First-principles data

C1 (CaF2-type) CoSi2 with C substituted on Si sites at the Σ11 (113)[1-10] symmetric tilt grain boundary, one segregated atom for every 0.94 nm² of boundary | RPBE (remark: not checked against measurements) | min E_seg vs. substitutional solute in bulk CoSi2 (E_seg < 0: segregation favored) -1.18 eV
Cl_Si at the CoSi2(111)/β-Si3N4(0001) coincidence interface (Si-terminated CoSi2), solute on an Si site 2.3 Å from the interface, one per 0.49 nm², 4:1 cell match, 0° rotation, Si3N4 strain -1.2% and -1.2% | r²SCAN (remark: not checked against measurements; an idealized interface, with no sites tried inside the Si3N4) | solute binding energy relative to a substitutional site in bulk CoSi2, negative if bound -0.55 eV
C_Si at the CoSi2(111)/3C-SiC(111) coincidence interface with Si termination on both sides, 1 solute per 1.10 nm², 9:13 surface unit cell match, twist angle 13.9°, SiC strain 1.5% and 1.5% | RPBE (remark: not checked against measurements; an idealized interface, with no sites tried inside the SiC) | min E_seg vs. substitutional solute in bulk CoSi2 (E_seg < 0: segregation favored) -1.52 eV
Al substituting for Co at the coincidence interface of Si-terminated CoSi2(111) with Ru(0001), 1 solute per 0.86 nm², 7:13 surface unit cell match, twist angle 5.2°, Ru strain 2% and 2% | GGA-PBEsol (remark: not checked against measurements; an idealized interface, with no sites tried inside the Ru) | min E_seg vs. substitutional solute in bulk CoSi2 (E_seg < 0: segregation favored) -1.96 eV
substitutional Co on the Si site at the Si-terminated CoSi2(111)/Ta-terminated WC-type TaN(0001) coincidence interface, substituting on the most open Si site, one antisite atom per 0.86 nm², matched at 7:12 surface cells, rotated by 10.9°, TaN strained by -2.2% and -2.2% | r²SCAN (remark: not checked against measurements; an idealized interface, with no sites tried inside the TaN) | solute binding energy relative to a substitutional site in bulk CoSi2, negative if bound 0.49 eV
Co substituting for Si at the coincidence interface of Si-terminated CoSi2(111) with N-terminated wurtzite AlN(000-1), Si-site antisite 2.9 Å from the interface, one per 1.10 nm², 9:13 cell match, 13.9° rotation, AlN strain 0.7% and 0.7% | r²SCAN (remark: not checked against measurements; an idealized interface, with no sites tried inside the AlN; the antisite atom relaxes over 1 Å off that site) | solute binding energy relative to a substitutional site in bulk CoSi2, negative if bound -0.86 eV
Al substituting for Si at the coincidence interface of Si-terminated CoSi2(111) with Ti(0001), substituting on the most open Si site, one solute atom per 0.86 nm², matched at 7:12 surface cells, rotated by 10.9°, Ti strained by -2.2% and -2.2% | r²SCAN (remark: not checked against measurements; an idealized interface, with no sites tried inside the Ti; the partner has distorted; the host has moments that may be an artifact; the interface was relaxed in a higher electronic state) | solute binding energy relative to a substitutional site in bulk CoSi2, negative if bound -0.36 eV
Cl substituting for Co at the coincidence interface of Si-terminated CoSi2(111) with two sheets of graphene, a single solute atom per 1.10 nm², 3:7 in-plane cell ratio, misoriented by 10.9°, graphene strained 0.1%/0.1% | rev-vdW-DF2 (remark: not checked against measurements; an idealized interface, with no sites tried inside the graphene; the solute relaxes over 1 Å off that site) | min E_seg vs. substitutional solute in bulk CoSi2 (E_seg < 0: segregation favored) -2.88 eV